Computed values

An O atom (bonded to 3 In and 1 Ga; 2.64 Å from the defect) at interstitial H (charge -1; as a hydroxyl; nearest metals Ga at 2.3 Å, In at 2.5 Å, In at 2.7 Å, In at 2.7 Å and In at 2.9 Å) in a-InGaO (In:Ga = 1:1) was studied in r²SCAN (remark: not checked against measurements; a learned potential made the glass; metals trap two of the electrons, and in HSE06 such forms are almost never as stable as charge +1; without the cell's charged background, about 0.2 eV higher per unit of positive charge; with the core hole its sign may differ), where its initial-state O 1s core-level binding energy shift relative to the O average in the defect-free film equals 0.04 eV and its O 1s binding energy shift in the initial-state approximation, relative to the same atom without the defect equals -0.01 eV.
An O atom (bonded to 1 Ga and 2 Zn; 2.39 Å from the defect) at an O vacancy (charge 0; the missing O was bonded to 2 In, 1 Ga and 1 Zn; nearest metals Ga at 1.7 Å, In at 2.1 Å, In at 2.4 Å, Zn at 2.7 Å and Zn at 2.9 Å) in amorphous indium gallium zinc oxide with an atomic ratio of In:Ga:Zn = 2:1:3 was studied in r²SCAN (remark: not checked against measurements; a learned potential made the glass; it may ionize in a larger cell; with the core hole its sign may differ), where its initial-state O 1s core-level binding energy shift relative to the O average in the defect-free film equals -1.13 eV and its O 1s binding energy shift in the initial-state approximation, relative to the same atom without the defect equals 0.17 eV.
An O atom (bonded to 2 In and 1 Zn; 2.70 Å from the defect) at an O vacancy (charge +2; the missing O was bonded to 2 In and 2 Zn; nearest metals In at 2.2 Å, In at 2.3 Å, Zn at 2.4 Å, Zn at 2.8 Å and Zn at 3.0 Å) in amorphous indium gallium zinc oxide with an atomic ratio of In:Ga:Zn = 3:1:1 was studied in r²SCAN (remark: not checked against measurements; a learned potential made the glass; without the cell's charged background, about 0.2 eV higher per unit of positive charge; with the core hole its sign may differ), where its initial-state O 1s core-level binding energy shift relative to the O average in the defect-free film equals -0.24 eV and its O 1s binding energy shift in the initial-state approximation, relative to the same atom without the defect equals 0.30 eV.
Within r²SCAN, an O atom (bonded to 1 In and 3 Zn; 3.10 Å from the defect) at an O vacancy (charge +2; the missing O was bonded to 4 In; nearest metals In at 1.8 Å, In at 2.2 Å, In at 2.2 Å, In at 2.8 Å and In at 3.6 Å) in amorphous indium gallium zinc oxide with an atomic ratio of In:Ga:Zn = 5:1:6 (remark: not checked against measurements; a learned potential made the glass; includes a lasting rearrangement of the glass; without the cell's charged background, about 0.2 eV higher per unit of positive charge; with the core hole its sign may differ) is found to have an initial-state O 1s core-level binding energy shift relative to the O average in the defect-free film of 0.32 eV and an O 1s binding energy shift in the initial-state approximation, relative to the same atom without the defect of -0.10 eV.
An O atom (bonded to 4 Zn; 3.44 Å from the defect) at interstitial H (charge -1; as H on metal; nearest metals Zn at 1.6 Å, Zn at 1.9 Å, Zn at 2.6 Å, Ga at 2.8 Å and Zn at 3.2 Å) in amorphous indium gallium zinc oxide with an atomic ratio of In:Ga:Zn = 1:1:2 was studied in r²SCAN (remark: not checked against measurements; a learned potential made the glass; usually not the lowest form at this charge; without the cell's charged background, about 0.2 eV higher per unit of positive charge; with the core hole its sign may differ), where its initial-state O 1s core-level binding energy shift relative to the O average in the defect-free film equals 0.23 eV and its O 1s binding energy shift in the initial-state approximation, relative to the same atom without the defect equals -0.03 eV.
An O atom (bonded to 3 In and 1 Zn; 3.32 Å from the defect) at an O vacancy (charge 0; the missing O was bonded to 2 In and 1 Ga; nearest metals Ga at 1.8 Å, In at 2.1 Å, In at 2.6 Å, In at 3.1 Å and In at 3.2 Å) in amorphous indium gallium zinc oxide with an atomic ratio of In:Ga:Zn = 10:1:1 was studied in r²SCAN (remark: not checked against measurements; a learned potential made the glass; it may ionize in a larger cell; with the core hole its sign may differ), where its initial-state O 1s core-level binding energy shift relative to the O average in the defect-free film equals 0.37 eV and its O 1s binding energy shift in the initial-state approximation, relative to the same atom without the defect equals 0.01 eV.
Within r²SCAN, an O atom (bonded to 2 In and 2 Ga; 3.51 Å from the defect) at interstitial H (charge -1; as H on metal; nearest metals Ga at 1.7 Å, In at 2.0 Å, Ga at 3.1 Å, Ga at 3.2 Å and Ga at 3.2 Å) in a-InGaO (In:Ga = 1:5) (remark: not checked against measurements; a learned potential made the glass; usually not the lowest form at this charge; includes a lasting rearrangement of the glass; without the cell's charged background, about 0.2 eV higher per unit of positive charge; with the core hole its sign may differ) is found to have an initial-state O 1s core-level binding energy shift relative to the O average in the defect-free film of 0.25 eV and an O 1s binding energy shift in the initial-state approximation, relative to the same atom without the defect of 0.22 eV.
Within r²SCAN, an O atom (bonded to 3 In and 1 Ga; 3.88 Å from the defect) at an O vacancy holding two H (charge +2; as one H on metal and a hydroxyl; the missing O was bonded to 4 In; nearest metals In at 2.1 Å, In at 2.2 Å, In at 2.3 Å, In at 2.6 Å and In at 3.6 Å) in a-InGaO (In:Ga = 2:1) (remark: not checked against measurements; a learned potential made the glass; without the cell's charged background, about 0.2 eV higher per unit of positive charge; with the core hole its sign may differ) is found to have an initial-state O 1s core-level binding energy shift relative to the O average in the defect-free film of 1.04 eV and an O 1s binding energy shift in the initial-state approximation, relative to the same atom without the defect of 0.36 eV.
Within r²SCAN, an O atom (bonded to 2 In and 2 Zn; 2.55 Å from the defect) at interstitial H (charge -1; as H on metal; nearest metals In at 1.8 Å, Zn at 1.9 Å, In at 2.7 Å, Zn at 2.8 Å and Zn at 3.6 Å) in amorphous In-Ga-Zn oxide (In:Ga:Zn = 5:1:3) (remark: not checked against measurements; a learned potential made the glass; usually not the lowest form at this charge; without the cell's charged background, about 0.2 eV higher per unit of positive charge; with the core hole its sign may differ) is found to have an initial-state O 1s core-level binding energy shift relative to the O average in the defect-free film of -0.31 eV and an O 1s binding energy shift in the initial-state approximation, relative to the same atom without the defect of -0.12 eV.
An O atom (bonded to 1 In, 1 Ga and 2 Zn; 2.96 Å from the defect) at an O vacancy holding one H (charge -1; as H on metal; the missing O was bonded to 1 Ga and 3 Zn; nearest metals Zn at 2.0 Å, Ga at 2.2 Å, Zn at 2.5 Å, Zn at 2.5 Å and Zn at 2.7 Å) in amorphous InGaZnO4 of low density (5.53 g/cm³) was studied in r²SCAN (remark: not checked against measurements; a learned potential made the glass; it may ionize in a larger cell; metals trap two of the electrons, and in HSE06 such forms are almost never as stable as charge +1; without the cell's charged background, about 0.2 eV higher per unit of positive charge; with the core hole its sign may differ), where its initial-state O 1s core-level binding energy shift relative to the O average in the defect-free film equals 0.64 eV and its O 1s binding energy shift in the initial-state approximation, relative to the same atom without the defect equals 0.32 eV.
Within r²SCAN, an O atom (neighbours Ga at 1.86 Å (which has 3 O), Ga at 1.89 Å (5 O), Zn at 1.93 Å (4 O); 2.48 Å from the defect) at an O vacancy (charge 0; the missing O was bonded to 2 Ga and 1 Zn; nearest metals Ga at 1.5 Å, Ga at 1.6 Å, Zn at 2.1 Å, Zn at 3.4 Å and Ga at 3.5 Å) in amorphous In-Ga-Zn oxide (In:Ga:Zn = 1:2:1) (remark: not checked against measurements; a learned potential made the glass; with the core hole its sign may differ) is found to have an initial-state O 1s core-level binding energy shift relative to the O average in the defect-free film of -0.07 eV and an O 1s binding energy shift in the initial-state approximation, relative to the same atom without the defect of 0.39 eV.
Within r²SCAN, an O atom (bonded to 1 In, 1 Ga and 1 Zn; 3.16 Å from the defect) at an O vacancy (charge 0; the missing O was bonded to 4 Zn; nearest metals Zn at 1.6 Å, Zn at 1.7 Å, Zn at 1.8 Å, Zn at 1.9 Å and Zn at 2.7 Å) in amorphous indium gallium zinc oxide with an atomic ratio of In:Ga:Zn = 1:3:6 (remark: not checked against measurements; a learned potential made the glass; with the core hole its sign may differ) is found to have an initial-state O 1s core-level binding energy shift relative to the O average in the defect-free film of -0.18 eV and an O 1s binding energy shift in the initial-state approximation, relative to the same atom without the defect of 0.06 eV.
An O atom (bonded to 3 In; 2.31 Å from the defect) at interstitial H (charge -1; as H on metal; nearest metals In at 1.8 Å, In at 1.9 Å, In at 2.8 Å, In at 2.9 Å and In at 3.5 Å) in amorphous In<sub>2</sub>O<sub>3</sub> was studied in r²SCAN (remark: not checked against measurements; a learned potential made the glass; usually not the lowest form at this charge; without the cell's charged background, about 0.2 eV higher per unit of positive charge; with the core hole its sign may differ), where its initial-state O 1s core-level binding energy shift relative to the O average in the defect-free film equals -0.04 eV and its O 1s binding energy shift in the initial-state approximation, relative to the same atom without the defect equals -0.17 eV.
An O atom (bonded to 4 Zn; 3.75 Å from the defect) at an O vacancy holding one H (charge +1; as H on metal; the missing O was bonded to 1 In, 1 Ga and 1 Zn; nearest metals Ga at 2.0 Å, Zn at 2.0 Å, In at 2.2 Å, In at 3.2 Å and In at 3.3 Å) in amorphous In-Ga-Zn oxide (In:Ga:Zn = 4:2:3) was studied in r²SCAN (remark: not checked against measurements; a learned potential made the glass; includes a lasting rearrangement of the glass; without the cell's charged background, about 0.2 eV higher per unit of positive charge; with the core hole its sign may differ), where its initial-state O 1s core-level binding energy shift relative to the O average in the defect-free film equals -0.36 eV and its O 1s binding energy shift in the initial-state approximation, relative to the same atom without the defect equals 0.01 eV.
Within r²SCAN, an O atom (bonded to 1 In and 3 Zn; 3.71 Å from the defect) at an O vacancy (charge 0; the missing O was bonded to 2 In and 2 Zn; nearest metals In at 2.0 Å, In at 2.2 Å, Zn at 2.6 Å, Zn at 3.1 Å and In at 3.7 Å) in amorphous indium gallium zinc oxide with an atomic ratio of In:Ga:Zn = 2:1:2 (remark: not checked against measurements; a learned potential made the glass; it may ionize in a larger cell; with the core hole its sign may differ) is found to have an initial-state O 1s core-level binding energy shift relative to the O average in the defect-free film of 0.14 eV and an O 1s binding energy shift in the initial-state approximation, relative to the same atom without the defect of 0.32 eV.
Within r²SCAN, an O atom (bonded to 3 In; to 4 In without the defect; 3.81 Å from the defect) at interstitial H (charge -1; as a hydroxyl; nearest metals In at 2.6 Å, In at 2.6 Å, Zn at 2.7 Å, In at 2.7 Å and Zn at 2.7 Å) in a-InZnO (In:Zn = 1:1) (remark: not checked against measurements; a learned potential made the glass; the structure isn't a minimum in HSE06; it may ionize in a larger cell; metals trap two of the electrons, and in HSE06 such forms are almost never as stable as charge +1; includes a lasting rearrangement of the glass; without the cell's charged background, about 0.2 eV higher per unit of positive charge; with the core hole its sign may differ) is found to have an initial-state O 1s core-level binding energy shift relative to the O average in the defect-free film of -0.30 eV and an O 1s binding energy shift in the initial-state approximation, relative to the same atom without the defect of -0.14 eV.